Simulation summary

Hf7Sn8TaF48 (I4/mmm) by r²SCAN0 => theoretical band gap 3.6 eV
body-centered cubic yttrium by r²SCAN+rVV10 (remark: the magnetic order is undecided) => largest atomic moment 0.26 μB, magnetisation 0.17 T, size of the spin polarisation at Fermi level 29 %, lead of parallel spins over the best other order 2.6 meV per magnetic atom
LaAu (Cmcm) by r²SCAN+rVV10 => bulk modulus 74 GPa
Bi2CuO4 (P4/ncc), (112) surface by r²SCAN => surface energy 0.6 J/m²